DFT results

Cs2 F12 Mo3 Rb1 (R$\bar{3}$m) was studied in r²SCAN+U, where its cell volume per atom equals 19 Å3/atom.

Within r²SCAN+rVV10, Br6 Mg1 Rb1 Y1 (P$\bar{3}$1c) is found to have a cell volume per atom of 35 Å3/atom.